Calculated properties

monoclinic SnCu2S3 (space group Cc) was studied in DFT (PBE), where its computed band gap equals 0.00 eV. Within DFT (r2SCAN), orthorhombic MnCuSbSe4 (space group P222) is found to have a maximum local magnetic moment of 4.21 μB, a saturation magnetization of 0.00 T, an abs((N_↑ − N_↓)/(N_↑ + N_↓)) at EF of 0.0 % and an E(lowest non-FM order) − E(FM) of -19 meV per magnetic atom.